Calculated properties

According to DFT (PBE), a sheet of HfSnSe2Te2 (+3% biaxial strain in its plane) (remark: doubtful) has an E_strained − E_unstrained of 12.80 meV/atom.